Simulation summary

Compound; Space group; System; Method; Remark; Magnetic moment per atom [μ_B/atom]
Hf2CrIr; P4/mmm, tetragonal; -; PBEsol+SOC; -; 0.24
RuIr4Co3; P4/mmm, tetragonal; (110) facet, 5.6 Å thick film; r2SCAN+rVV10; doubtful; 0.92
CoSeBr; Pmmn; -; DFT-LDA; -; 0.00
Ni5In; Cmmm, orthorhombic; (100) facet, 7.3 Å thick film; HSE06 hybrid DFT; -; 0.62
MgTbNi; Cmcm, orthorhombic; (001) facet, 9.9 Å thick film; DFT (PBEsol); -; 2.01
BaSr2FeO5; Immm, orthorhombic; (010) facet, 8.8 Å thick film; HSE06 hybrid DFT; -; 0.44
Fe9Ge; C2/m; (010) surface, 6.0 Å film; r2SCAN meta-GGA; -; 2.47
ZnReF6; R-3, rhombohedral; (11-20) facet, 7.8 Å thick film; HISS; -; 0.38